Simulation summary

Within PBEsol, Cs3Nb2S11 (space group C2/c) is found to have a d_avg (Cs site to first-shell neighbours) of 3.686 angstrom.